Simulation summary

| Crystal | Case | Method | Shortest B-W distance [Å] | Bader charge of the B solute [e] | Expansion normal to the boundary, relative to the clean one [Å] |
|---|---|---|---|---|---|
| B at the symmetric Σ9 (114)[1-10] tilt GB in W (bcc) | interstitial, 1.17 solute atoms per nm² | r²SCAN | 2.27 | -1.21 | 0.05 |